Ru(0001) with an adatom, reaction Ru(hfac)2* + Hhfac(g) → Ru(hfac)3* + 0.5 H2(g) at the added Ru atom (originally bonded to 3 Ru), 1.57 nm² cell by RPBE//r2SCAN+rVV10 (remark: not checked against measurements; crowded by its periodic images; its electronic state is in doubt) -> reaction energy of the ligand uptake step 0.48 eV
bond scission in a free Al(SH) molecule yielding Al and SH by r2SCAN-D4//ωB97X-D3(BJ) (remark: not checked against measurements) -> bond dissociation energy D_0 3.81 eV
orthorhombic nickel monosilicide (Pnma), V$_\text{Ni}$ center by PBEsol + transition-state theory with r2SCAN vibrations (remark: the same calculation in r2SCAN missed its lab check on diffusion in compounds; a lower path may exist) -> log10 of the defect diffusion coefficient along the c axis in cm²/s at 300 °C -21.9
gaseous Si(CH2Ph)F3⁺, doublet, cation of: (benzyl)trifluorosilane by ωB97X-D3(BJ) -> zero-point energy correction 3.500 eV